Simulation summary

Task: estimate the MS1 result for SbTeBr in P3m1, trigonal.
Answer: theoretical widest gap near the Fermi level 0.947 eV and theoretical gap between filled and empty levels 0.947 eV

Q: What does DFT-r2SCAN give for TiSiNbGe<sub>3</sub> in C2, monoclinic?
A: The density of states within about 0.4 eV of the Fermi level is 0.321 states/eV per atom.

Task: estimate the DFT-r2SCAN result for the (110) surface of Tl2Pb2Se3 in C2/m (12.4 Å film).
Answer: electron affinity 3.48 eV

Task: estimate the r2SCAN+rVV10 result for a Si<sub>Ge</sub> center (site 2 of 2) in Sn<sub>2</sub>Ge<sub>4</sub>Te<sub>7</sub> in R-3m, rhombohedral (1/16 substitution).
Answer: lattice constant a 4.178 Å, lattice constant c 73.98 Å, mean distance from the doped site to its 3 nearest neighbours 2.697 Å and change in volume per atom -0.488 %

Q: What does DFT-HSE06 give for a neutral Se vacancy (next to 1 Ga and 3 Zn) in CuZn2GaSe4 in R3m (32-atom cell, from the pure elements) (remark: doubtful: it includes the strain energy of another functional's geometry)?
A: The formation energy is 2.53 eV.

Task: estimate the DFT-PBEsol result for a (1 0 1)-oriented surface of Al<sub>3</sub>PtRu<sub>2</sub> in P4/mmm, tetragonal (11.4 Å thick film).
Answer: work function 4.00 eV

Q: What does r2SCAN+rVV10 give for a Pt<sub>Pd</sub> center in Ga<sub>4</sub>NiPd<sub>2</sub>Ca in R-3m, rhombohedral (1/8 substitution)?
A: The substitution energy is -0.28 eV.

Q: What does MS0 give for a Br<sub>Te</sub> center (site 2 of 2) in ScTe in P6<sub>3</sub>/mmc, hexagonal (1/16 substitution)?
A: The density of states within about 0.4 eV of the Fermi level is 0.642 states/eV per atom.

Q: What does r2SCAN+rVV10 give for the (10-10) surface of Sc2Co3Ga in P63/mmc (12.9 Å film)?
A: The work function is 3.63 eV.

Q: What does DFT-r2SCAN give for a Co<sub>Ni</sub> center in ZnNi<sub>3</sub>Si<sub>2</sub> in P6/mmm, hexagonal (1/18 substitution)?
A: The substitution energy is 0.38 eV.

Q: What does DFT-r2SCAN give for a (1 1 0)-oriented surface of PtSnS<sub>2</sub>Te<sub>2</sub> in Imm2, orthorhombic (10.8 Å thick film)?
A: The mean distance to the nearest neighbour is 2.502 Å, the distance between the film's outermost nuclei is 9.121 Å and the shortest distance between two atoms is 2.307 Å.

Task: estimate the DFT-HSE06 result for Sb substituting for Se (site 1 of 4) in MgCd3Se4 in P3m1 (1 in 16).
Answer: theoretical gap between filled and empty levels 0.000 eV

Q: What does SOGGA give for a (1 1 0)-oriented surface of GaCoSc<sub>2</sub> in Fm-3m, cubic (9.0 Å thick film) (remark: not the ground state)?
A: The work function is 3.53 eV.

Q: What does r2SCAN+D3(BJ) give for a free-standing 2D crystal of TeSe<sub>2</sub> in R-3m, rhombohedral (5 layers thick)?
A: The theoretical band gap is 0.35 eV.

Task: estimate the optB88-vdW result for Zn substituting for W (8-fold site) in W2As3 in C2/m (1 in 12) (remark: doubtful: it includes the strain energy of another functional's geometry).
Answer: substitution energy 1.19 eV

Q: What does DFT-r2SCAN give for a V<sub>Ge</sub><sup>×</sup> center in GaYGe in P3m1, trigonal (vs. pure elements, 24 atoms/cell)?
A: The formation energy is 0.78 eV.

Q: What does r2SCAN+D3(BJ)-ATM+SOC give for a (1 0 0)-oriented surface of Sr<sub>2</sub>TeH<sub>2</sub> in I4/mmm, tetragonal (10.3 Å thick film) (remark: doubtful: it includes the strain energy of another functional's geometry)?
A: The surface energy is 1.08 J/m².

Q: What does r2SCAN+rVV10 give for a C<sub>B</sub> center in Mn<sub>2</sub>LaBSi<sub>2</sub> in P4/mmm, tetragonal (1/4 substitution)?
A: The density of states within about 0.4 eV of the Fermi level is 0.409 states/eV per atom, the spin polarisation near the Fermi level is -19.52 %, the net spin moment of the cell is 21.08 μB and the largest spin moment on one atom is 2.803 μB.

Q: What does BEEF-vdW give for a (100) film of CrCo5 (about 7 Å thick ({110} on the underlying cubic axes)) (remark: doubtful)?
A: The work function is 4.81 eV.

Q: What does optPBE-vdW give for a Bi<sub>Te</sub> center (next to 3 Ag and 1 Te) in Ag<sub>2</sub>Te<sub>2</sub>S in P-1, triclinic (1/12 substitution) (remark: doubtful: it includes the strain energy of another functional's geometry)?
A: The substitution energy is 0.26 eV.

Q: What does optB86b-vdW+U give for UNCl in P4/nmm, tetragonal (remark: doubtful)?
A: The density of states within about 0.4 eV of the Fermi level is 0.026 states/eV per atom and the spin polarisation near the Fermi level is 97.21 %.

Q: What does r2SCAN+rVV10 give for I substituting for S (next to 1 Mo and 2 W) in WMoS2Se2 in Pmm2 (1 in 8)?
A: The substitution energy is 2.25 eV.

Q: What does PET-OMat-S (machine-learned potential) give for Hg4S3Te in Pmn21?
A: The bulk modulus is 44 GPa.

Task: estimate the DFT-HSE06 result for a (1 0 1)-oriented surface of Ga<sub>3</sub>NbTi<sub>4</sub> in I4/mcm, tetragonal (11.2 Å thick film).
Answer: density of states within about 0.2 eV of the Fermi level 0.466 states/eV per atom, spin polarisation near the Fermi level -4.65 % and largest spin moment on one atom 1.223 μB